Pu (plutonium) in Fddd, +2.4% equibiaxial strain in (010) | HISS (remark: doubtful: it relaxed to a cell whose proportions differ from the given one's by over 8%) | computed band gap 0.00 eV [observed: unstrained Pu (γ, orthorhombic, Fddd): band gap = 0 eV (metallic, no gap)]
PtCo$_{2}$CrN in P4/mmm | PBEsol | density 11.78 g/cm³ | mean distance to the nearest neighbour 2.038 Å | lattice constant a 3.760 Å | lattice constant c 3.781 Å | mean distance from the Pt site to its 12 nearest neighbours 2.663 Å
SnAl$_{2}$GaPtSc$_{3}$Ge in Ima2 | PET-OMat-S (machine-learned potential) | bulk modulus 90 GPa
V$_{2}$Se$_{3}$SH$_{2}$ in Cm | HSE06+D3 | density 5.355 g/cm³ | mean distance to the nearest neighbour 2.132 Å | lattice constant a 11.00 Å | lattice constant b 6.350 Å | lattice constant c 7.552 Å | β of the conventional cell 118.7 °